| Crystal | Symmetry | System | experiment | Theory | Remark | E$_{form}$ [eV/atom] |
|---|---|---|---|---|---|---|
| PtZnAl$_4$ intermetallic | I422 | - | - | PET-OMat-S (machine-learned potential) | - | -0.36 |
| MnP-type PdSn | - | - | - | PET-OMAD-S (machine-learned potential) | - | -0.58 |
| SrBiSbO$_6$ | P312 | - | - | SevenNet-l3i5 (machine-learned potential) | - | -1.64 |
| orthorhombic NiGe | Pnma | - | - | WC | doubtful: it includes the strain energy of another functional's geometry | -0.35 |
| lithium titanium oxide LiTiO$_2$ | I4$_1$/amd | - | - | MACE-MPA-0 (machine-learned potential) | - | -2.75 |
| Sn$_2$SiS$_4$ | P2$_1$/c | - | - | SevenNet-l3i5 (machine-learned potential) | doubtful: it includes the strain energy of another functional's geometry | -0.54 |
| InAlGa2O6 | R3 | - | - | MACE-MPA-0 (machine-learned potential) | - | -2.19 |
| titanium niobium carbide TiNbC$_2$ | R$\bar{3}$m | - | - | PBEsol | - | -0.81 |
| tantalum tin sulfide TaSnS$_4$ | P2/m | ultrathin sheet, 1 layer | - | PET-OMat-S (machine-learned potential) | doubtful: it includes the strain energy of another functional's geometry | -0.69 |
| Ag2As2S3Se3 | Cm | - | - | PBE | - | 0.00 |
| PtCu$_2$ intermetallic | P2$_1$/m | - | - | SCAN | doubtful: it includes the strain energy of another functional's geometry | -0.16 |
| ordered AlSe$_{0.5}$S$_{0.5}$ | P6$_3$mc | ultrathin sheet, 1 layer | - | PET-OMAD-S+D3(BJ) (machine-learned potential) | - | -0.66 |
| AuCuSn$_8$ intermetallic | C222 | - | - | r2SCAN | doubtful: it includes the strain energy of another functional's geometry | 0.09 |
| ordered Mg$_{0.5}$Zn$_{0.5}$O | Pmn2$_1$ | - | - | r2SCAN | - | -2.22 |
| 3R-NbS$_2$ | R3m | - | NbS2 (phase not stated): formation enthalpy -356 kJ/mol (298.15 K) | MACE-MPA-0 (machine-learned potential) | doubtful: it includes the strain energy of another functional's geometry | -1.00 |
| CoCO3 | R-3c | - | formation enthalpy -713 kJ/mol (298 K) | PBE | not the ground state | -1.12 |
| KMgBi intermetallic | P4/nmm | - | - | BLYP | - | -0.61 |
| lanthanum copper antimonide LaCuSb$_2$ | P4/nmm | - | - | PBEsol | - | -0.76 |
| TiMoTe4 | Pmn21 | sheet, 1 layer | - | rev-vdW-DF2 | - | -0.28 |
| Cd$_2$NF | R$\bar{3}$m | - | - | PBEsol+D3(BJ) | doubtful: it includes the strain energy of another functional's geometry | -0.46 |
| Ag$_3$AsO$_4$ | P$\bar{4}$3n | - | formation enthalpy -634.6 kJ/mol | PBEsol+D3(BJ) | doubtful: it includes the strain energy of another functional's geometry | -0.52 |
| ordered W$_{0.75}$Mo$_{0.25}$Si$_2$ | Immm | - | - | PET-MAD-S 1.6 (machine-learned potential) | - | -0.35 |
| molybdenum nickel boride Mo$_2$NiB$_2$ | Immm | - | - | SevenNet-l3i5 (machine-learned potential) | - | -0.52 |
| Mn$_3$Co$_3$Sn$_2$ intermetallic | Amm2 | - | - | PBE | - | 0.09 |
| MgTe | Fm-3m | - | MgTe (wurtzite (B4), P63mc): formation enthalpy -208 kJ/mol (298 K) | PET-OMAD-S (machine-learned potential) | - | -0.83 |
| Bi$_3$SbS$_4$Br$_4$ | Pm | - | - | r2SCAN+D3(BJ) | doubtful: it includes the strain energy of another functional's geometry | -0.75 |
| CuPt-ordered In$_{0.5}$Ga$_{0.5}$As | - | - | - | MACE-MPA-0 (machine-learned potential) | - | -0.27 |
| CuPt-ordered InAlP2 | R3m | - | - | PET-OMAD-S (machine-learned potential) | - | -0.36 |
| MgHgSi$_2$S$_6$ | R3 | - | - | r2SCAN+D3(BJ) | doubtful: it includes the strain energy of another functional's geometry | -0.75 |
| WMoO6 | Pm | - | - | r2SCAN | doubtful: it includes the strain energy of another functional's geometry | -2.14 |
| Si$_3$As$_3$N | P6$_3$/m | - | - | PET-MAD-S 1.6 (machine-learned potential) | - | -0.06 |
| yttrium scandium indium nitride Y$_2$ScIn$_3$N$_6$ | Pm | - | - | r2SCAN | - | -0.95 |